{"formula": "diamond-cubic Ge", "case": "Se(Ge), net charge: +1, unpaired electrons: 1", "xc": "HSE06 hybrid DFT", "remark": "from a small supercell, whose images affect the defect strongly", "Se-Ge bond length (3 nearest Ge atoms) [Å]": 2.60, "force constant k of the Se–Ge stretch (3 nearest Ge atoms) [eV/Å²]": 2.1, "4th shortest Se–Ge interatomic distance [Å]": 2.60, "spring constant along the line from selenium to the 4th closest germanium atom [eV/Å²]": 3.0}